DFT results

r2SCAN predicts that Ta2NiSi (Amm2) has a states at the Fermi level of 0.69 per eV per atom.
r2SCAN+U shifted to the HSE06 gap gives Fe13O15 (P-1) a refractive index at long wavelengths of 2.31, an electronic permittivity of 5.34, a refractive index at 589 nm of 2.90, a birefringence at long wavelengths of 0.135, a birefringence at 589 nm of 0.986 and an onset of direct absorption at 1 per μm of 2.01 eV.
r2SCAN gives La2RhCuZn4 (Amm2) a states at the Fermi level per eV per atom of its element (La 5d) of 0.72, a states at the Fermi level per eV per atom of its element (La 4f) of 0.10, a states at the Fermi level per eV per atom of its element (Rh 4d) of 0.32, a states at the Fermi level per eV per atom of its element (Cu 3d) of 0.055 and a states at the Fermi level per eV per atom of its element (Zn 3d) of 0.009.
r2SCAN gives YNi4Zn (Cmmm) a reflectance (450 nm) of 57 %, a reflectance (550 nm) of 63 %, a reflectance (633 nm) of 63 % and a reflectance (650 nm) of 63 %.